Formula  Space group  Method  Result
LaAl(BO3)2  R-3  GW (G0W0 from r2SCAN)  computed lowest direct bandgap 8.34 eV; renormalisation factor Z at the valence-band maximum 0.80; QP renormalization factor Z_CBM 0.84; computed band-gap energy (incl. SOC) 8.20 eV; computed minimum vertical band gap in the presence of SOC 8.28 eV
BAsO3  P21/c, no. 14  hybrid DFT (HSE06)  computed lowest direct bandgap 5.62 eV; computed band-gap energy (incl. SOC) 5.57 eV
LaZn3Sb3  P63/mmc  hybrid DFT (HSE06)  computed lowest direct bandgap 0.57 eV; computed band-gap energy (incl. SOC) 0.00 eV
Cs3LaAc2S6  C2/m  hybrid DFT (HSE06)  computed lowest direct bandgap 3.56 eV; computed band-gap energy (incl. SOC) 3.42 eV; computed minimum vertical band gap in the presence of SOC 3.47 eV